Computed values

Formula; System; Method; Remark; Result
methylated amorphous SiO2 (a model of SiOCH), with 2.8 Si-CH3 and 1.4 OH per nm², carrying the product of Mo(CO)6 → Mo(CO)5* + CO; H2 adsorbed, 1.45 nm² cell; r²SCAN+rVV10; "one patch of a glass that a learned potential made; the slab may have a lower form"; "shortest hydrogen–oxygen distance, from the molecule to the surface 3.05 Å; adsorbate net charge from Bader analysis 0.00 e"
amorphous Si₃N₄ with 4.3×10¹⁴ cm⁻² NH₂ and 4.3×10¹⁴ cm⁻² NH; "H2O adsorbed on a full inhibitor layer of acetic acid (bound by AcOH + NH2* → C2H3O2* + NH3; 4.3 per nm²), 1.16 nm² supercell"; r²SCAN+rVV10; "one patch of a glass that a learned potential made; the slab has a lower form"; "shortest hydrogen–oxygen distance, from the molecule to the surface 1.79 Å; shortest oxygen–hydrogen distance, from the molecule to the surface 2.08 Å; shortest hydrogen–nitrogen distance, from the molecule to the surface 2.18 Å; adsorbate net charge from Bader analysis -0.01 e"